First-principles data

HSE predicts that an N vacancy with added H near the interface of Si3N4 on the polar faces of Al0.25Ga0.75N (1.2 Å into the amorphous Si3N4 from interface 1, the metal face, (0001), of Al0.25Ga0.75N against Si3N4) (remark: one site in one model; the passivant doesn't stay bonded at the defect; its depth differs with its charge; not checked against measurements) has a H binding energy (positive if bound) relative to interstitial H 5.7 Å into amorphous Si3N4, Fermi level at the VBM of Al0.25Ga0.75N of -0.67 eV and a H binding energy (positive if bound) relative to interstitial H 5.7 Å into amorphous Si3N4, Fermi level at mid-gap of Al0.25Ga0.75N of 0.17 eV.